When Mg3P2 (Ia-3) is measured, the formation enthalpy is -464.6 kJ/mol (298 K, relative to white phosphorus). Calculations on Mg$_3$P$_2$ (Pn$\bar{3}$m) with r2SCAN meta-GGA yield an energy of formation of -0.63 eV per atom.
With r2SCAN meta-GGA, we obtain for Cu3SiS4 (I-42m) an energy of formation of -0.54 eV per atom.